Formula & Symmetry & Method & Result \\
\hline
BCd2NiO5 & Pbam & r²SCAN+U & volume 11.1 Å³/atom \\
Bi2O5Tc & C2/c & a learned potential, on a structure that the potential relaxed and DFT didn't & volume by a learned potential, on a structure that it relaxed and DFT didn't 13.30 Å³ per atom; formation energy by a learned potential, on a structure that it relaxed and DFT didn't -1.302 eV per atom; energy above rivals by a learned potential, on a structure that it relaxed and DFT didn't 16 meV per atom \\
LiMnO6Sn2 & C2/m & r²SCAN+U & largest atomic moment 3.38 μB; magnetisation 0.00 T; lead of parallel spins over the best other order -4 meV per magnetic atom \\
K2Se4W & Fd-3m & r²SCAN & volume 80.8 Å³/atom \\